## triclinic Bi24VSb7Te48 (space group P1, No. 1)
r2SCAN+rVV10 results
E_f: -0.19 eV atom⁻¹

## orthorhombic NdMn4Si2 (space group Cmmm, No. 65)
r²SCAN results
E_f: -0.42 eV atom⁻¹

## rhombohedral Cu3ZrSe3 (space group R-3, No. 148)
r2SCAN+rVV10 results
E_f: -0.57 eV atom⁻¹

## rhombohedral Bi3GaS6 (space group R3m, No. 160)
HSE06+D3 results
E_f: -0.41 eV atom⁻¹

## orthorhombic AgInSnS4 (space group Imma, No. 74)
r²SCAN results
E_f: -0.56 eV atom⁻¹

## Zr3Ta2C5 (space group R-3m)
r²SCAN results
E_f: -0.92 eV atom⁻¹

## orthorhombic Sm3Cu4Ge4 (space group Immm, No. 71)
r²SCAN results
E_f: -0.68 eV atom⁻¹

## InGa2AlO6 (space group C2/c)
r2SCANh results
E_f: -2.32 eV atom⁻¹